Task: estimate the DFT (PBEsol) result for Be1 Hg3 Se1 Te3 (Pmm2).
Answer: frequency of the lowest Γ-point optical mode (negative values denote imaginary frequencies) 20.89 1/cm

Q: What does DFT (PBEsol) give for Ag2 Al2 La1 (I4/mmm)?
A: The frequency of the lowest Γ-point optical mode (negative values denote imaginary frequencies) is 58.60 1/cm.